Au4SiBi (Cmcm) / r²SCAN / per-atom electron population of the occupied Bi(6p) states 3.1 / Bi 6p-band center vs. E_F (occupied states) -3.36 eV